Computed values

1. rock-salt lead selenide, (001) surface plane, 18.3 Å film: PW91 E$_{surf}$ 0.18 J/m²
2. W$_{2}$CoPtP$_{2}$ (space group Pmn2$_{1}$), (100) surface plane, 4.0 Å film: DFT-PBE E$_{surf}$ 1.80 J/m²
3. TiSe (titanium monoselenide) (space group Pnma), (001) surface plane, 12.3 Å film: SevenNet-0 (machine-learned potential) E$_{surf}$ 0.67 J/m²
4. AuAl (space group P2$_{1}$/m), (010) surface plane, 3.5 Å film: DFT-PBEsol (remark: doubtful: it includes the strain energy of another functional's geometry) E$_{surf}$ 1.03 J/m²
5. MgZnSe$_{2}$ (space group R-3m), (10-10) surface plane, 6.6 Å film: DFT-r2SCAN E$_{surf}$ 0.48 J/m²
6. Pb3CdS4 (space group R-3m), (11-20) surface, 6.2 Å film: DFT-PBE E$_{surf}$ 0.40 J/m²
7. Cu$_{2}$InAlO$_{4}$ (space group C2/m), (010) surface plane, 4.5 Å film: SevenNet-l3i5+D3(BJ) (machine-learned potential) E$_{surf}$ 1.22 J/m²
8. Bi$_{2}$O$_{2}$Te (bismuth oxytelluride) (space group I4/mmm), (101) surface plane, 11.4 Å film: DFT-PBE E$_{surf}$ 0.45 J/m²
9. Cd$_{4}$S$_{3}$Se (space group Cm), (010) surface plane, 4.2 Å film: DFT (LDA) (remark: doubtful: it includes the strain energy of another functional's geometry) E$_{surf}$ 0.39 J/m²
10. chalcopyrite LiInTe2 (space group I-42d), (110) surface, 13.8 Å film: PET-OMat-S (machine-learned potential) E$_{surf}$ 0.28 J/m²
11. rutile GeO2 (space group P42/mnm), (100) surface, 11.1 Å film: rigid-ion Morse (force field) E$_{surf}$ 2.10 J/m²
12. hcp nickel (space group P6$_{3}$/mmc), (0001) surface plane, 22.1 Å film: MACE-MPA-0 (machine-learned potential) E$_{surf}$ 2.56 J/m²; vs experiment: Ni (phase not stated): mean surface energy = 1.81 J/m² (at melting point)
13. Mg3Zn2O5 (space group C2/m), (100) surface, 4.4 Å film: rigid-ion Morse (force field) E$_{surf}$ 2.89 J/m²
14. YTi$_{2}$Ga$_{4}$ (space group I4/mmm), (101) surface plane, 4.2 Å film: PET-OMAD-S (machine-learned potential) E$_{surf}$ 1.42 J/m²
15. K2S (space group Fm-3m), (111) surface, 17.0 Å film: DFT-PBEsol E$_{surf}$ 0.19 J/m²
16. TiRh (space group P-6m2), (11-20) surface plane, 7.1 Å film: PET-MAD-S 1.6 (machine-learned potential) E$_{surf}$ 2.17 J/m²
17. BaPtSi$_{3}$ (space group I4mm), (100) surface plane, 4.4 Å film: DFT-r2SCAN (remark: doubtful: it includes the strain energy of another functional's geometry) E$_{surf}$ 0.82 J/m²
18. WMoC$_{2}$ (space group Imm2), (100) surface plane, 4.4 Å film: PET-OMAD-S (machine-learned potential) E$_{surf}$ 3.83 J/m²
19. alpha-hafnium, (11-20) surface plane, 8.0 Å film: DFT-r2SCAN (remark: doubtful: it includes the strain energy of another functional's geometry) E$_{surf}$ 2.01 J/m²
20. PtAgCuZn (space group Pmm2), (110) surface plane, 11.2 Å film: optB86b-vdW (remark: doubtful: it includes the strain energy of another functional's geometry) E$_{surf}$ 1.33 J/m²
21. Nb$_{2}$O$_{5}$ (niobium(V) oxide) (space group Pmmn), (010) surface plane, 19.3 Å film: r²SCAN+rVV10 E$_{surf}$ 0.95 J/m²
22. TiN (titanium nitride), (001) surface plane, 8.5 Å film: DFT-PBEsol (remark: doubtful: it includes the strain energy of another functional's geometry) E$_{surf}$ 1.61 J/m²
23. AlInO$_{3}$ (space group P6$_{3}$/mmc), (10-10) surface plane, 11.3 Å film: DFT-PBE (remark: doubtful: it includes the strain energy of another functional's geometry) E$_{surf}$ 0.88 J/m²
24. Pt$_{2}$GeSi (space group P2$_{1}$), (001) surface plane, 16.3 Å film: DFT-PBEsol E$_{surf}$ 0.91 J/m²